Simulation summary

formula & space group & case & method & remark & enthalpy with the Amm2 phase taken as zero [meV per atom] \\
\hline
Hf$_{2}$LaKO$_{6}$ & Fm-3m, #225 & under 8 GPa & PBE & doubtful: it includes the strain energy of another functional's geometry & 89.40 \\